DFT results

Ti5Si3 [P63/mcm, hexagonal], Ti-site Ca, most stable of the symmetry-inequivalent sites; r2SCAN meta-GGA (remark: not checked against measurements); solution energy of Ca relative to bulk Ca and bulk Ti: 2.09 eV
sapphire (Al2O3), defect pair of Al-site Ga and O-site F, charge 0, spin 1/2, about C1 symmetry, nucleus: F with 3 Al at 1.80 to 2.10 Å, part of the defect, 2.29 Å from the atom with the most spin; HSE06 hybrid DFT (remark: this charge is never the stable one; in a test radical the isotropic part was over 25% off the all-electron value); isotropic part of the fluorine-19 hyperfine coupling: 1337 MHz; axial component b of the fluorine-19 hyperfine interaction (A∥ = a_iso + 2b): 104 MHz
F adsorbed on clean Si(100)-p(2×2) with tilted dimers, 13.5 atoms/nm², reaction 1/2 F2(g) → F(surface), A = 1.18 nm² per surface cell; HSE06//r²SCAN+rVV10 (remark: r2SCAN+rVV10 missed its lab check on metals; a rebuilt layer, which a real surface needn't reach); mean ΔE_rxn from zero up to this coverage: -4.42 eV; average ΔE of reaction over the coverage range from 10.2 per nm² to the present coverage: -4.05 eV
Pd on Ir's site in amorphous Ir45Ta55, mean over sites; r2SCAN meta-GGA (remark: a learned potential made the glass); net atomic charge of Pd from Bader analysis: -0.77 e; atomic volume of Pd from Bader analysis: 16.6 Å³; magnetic moment of Pd: 0 Bohr magnetons; first-neighbour distance of the Pd atom: 2.65 Å
Cu(111) + 18.2 Br/nm² (adsorbed on the bare surface), removal of one surface atom as CuBr2(g), A = 0.66 nm² per surface cell; r²SCAN+rVV10 (remark: not checked against measurements; a lower structure may exist; a rebuilt layer, which a real surface needn't reach; an upper bound); energy required for removal at the least strongly held site found, any ligands being taken from the surface: 1.70 eV
H loss from adsorbed NH3 to give NH2* and H* on Mo(321) after preadsorption of 2.4 C5H5 per nm², lateral cell area: 1.67 nm²; r²SCAN+rVV10//rev-vdW-DF2 (remark: the same calculation in rev-vdW-DF2 missed its lab check on clean surfaces' barriers; the layer has a lower arrangement that the search missed; any barrier to entering the layer is left out); transition-state energy referenced to the vapour-phase reactant: -0.08 eV
OH-terminated α-cristobalite SiO2(101) with 4.9 single Si-OH groups per nm², gain peak (mostly the antisymmetric C-H stretch of CH3 bonded to N; the lower in wavenumber of 2 such) in the infrared difference spectrum (after less before, reacting groups only, field normal to the surface, 20 cm-1 line width) of the step Hf-O-H* + Zr(NMe2)4 → Hf-O-Zr(NMe2)3* + HNMe2 (earlier: HfCl4 binds at O-H and loses Cl as HCl, then H2O replaces the grafted group's Cl with OH, releasing HCl (three times)), A_cell = 1.6 nm²; r²SCAN+rVV10 (remark: such values missed their lab check in r2SCAN+rVV10; the product may have lower forms); harmonic wavenumber: 2974 1/cm
clean W(110) surface, surface W atom (bonded to 10 W, and to F of the adsorbate; 0.1 Å above the adsorbate-free surface's top heavy atom; one of 4 alike) beside reacted CF3 (split into CF (on W) and 2 × F (on W)), coverage = 0.88/nm2; RPBE ΔSCF on r²SCAN+rVV10 geometries (remark: its lab check passed, but had no case like this; other products may be lower); BE(W 4f7/2) relative to the Fermi edge with single-line experimental calibration: 31.39 eV; ΔEB(W 4f7/2) relative to the substrate line: 0.00 eV
aqueous cleavage of the Si-H bond of Si(OSiH3)(SiH3)2-H (a cluster model of silicon's native oxide) by acid hydrolysis with H3O⁺, direct reaction in 1 M etchant without forming an adduct, 3 extra explicit solvent waters; ωB97M-V/C-PCM//B3LYP-D4 (remark: this method missed its lab check; the change with temperature is unreliable; a structure keeps a stray imaginary mode; probably too high, as the hydronium must stay beside the bond); base-10 logarithm of the per-bond Eyring rate in s⁻¹ at 80 °C and an etchant concentration of 1 mol L⁻¹: -8.5; base-10 logarithm of the per-bond Eyring rate in s⁻¹ at 160 °C and an etchant concentration of 1 mol L⁻¹: -6.4
amorphous In-Zn oxide (In:Zn = 1:2), In atom (bonded to 4 O and 1 H; to 6 O without the defect; 1.77 Å from the defect) at an O vacancy holding one H (charge -1; as H on metal; the missing O was bonded to 3 In and 2 Zn; nearest metals In at 1.8 Å, Zn at 2.1 Å, In at 2.3 Å, In at 2.8 Å and Zn at 2.9 Å); LAK on r²SCAN geometries (remark: such values missed their lab check, which had only other elements; a learned potential made the glass; it may ionize in a larger cell; metals trap two of the electrons, and in HSE06 such forms are almost never as stable as charge +1); ¹¹⁵In C_Q: -386 MHz
P21/c-phase Hf0.5Zr0.5O2 with 6.25% of the cation sites taken by Al and 3.12% of the anion sites taken by H, stress-free, Hf15Zr15Al2O62H2 SQS supercell, one configuration; r²SCAN+rVV10 (remark: not checked against measurements); energy relative to the polar orthorhombic Pca2_1 phase: -29.4 meV per formula unit
an Al vacancy near the interface of Si3N4 on the polar faces of Al0.25Ga0.75N, 3.9 Å into the Al0.25Ga0.75N from interface 2, the N face, (000-1), of Al0.25Ga0.75N against Si3N4, at a site bonded to 4 N; HISS (remark: one site in one model; shallow levels aren't counted; a nearby site is lower; a lower state of another sort isn't counted; the defect moves or rebonds away from this site); preferred charge state in the p-type limit (Fermi level at the Al0.25Ga0.75N VBM): 3 e; favored charge state under n-type-limit conditions, EF = EC of Al0.25Ga0.75N: -3 e
Ru [Fm-3m, cubic], under uniaxial compression along [110], all other stress components relaxed; r2SCAN meta-GGA (remark: past the first instability in r2SCAN); true compressive stress at 8% compression: 56.8 GPa; true compressive stress at 10% compression: 75.3 GPa; true compressive stress at 12% compression: 94.5 GPa; true compressive stress at 14% compression: 112.9 GPa; true compressive stress at 14.7% compression: 114.5 GPa; true compressive stress at 15.4% compression: 113.7 GPa
reaction Mo(CO)6* → Mo(CO)5* + CO* on Si-terminated tetragonal MoSi2(112) precovered with 4.8 I per nm², lateral cell area: 1.65 nm²; r²SCAN+rVV10//rev-vdW-DF2 (remark: the same calculation in rev-vdW-DF2 missed its lab check on clean surfaces' barriers); transition-state energy relative to the adsorbed reactant: 1.35 eV; transition-state energy referenced to the vapour-phase reactant: 0.77 eV
Ir [Fm-3m, cubic], (111) cleavage with Ti replacing Ir atoms at the fracture plane, Γ_Ti = 3.91 nm⁻² (1 per 4 primitive 2D cells), cell charge q = 0, cleaved between atomic planes spaced by 2.22 Å; r2SCAN meta-GGA; unrelaxed cleavage energy at full separation: 5.457 J m-2
ordered In0.5Al0.5P [P-4m2, tetragonal], Al-site Cu; r2SCAN meta-GGA (remark: the spin is unsure); on-site magnetic moment of Cu in the -1 charge state, integrated over the PAW sphere: 0.28 Bohr magnetons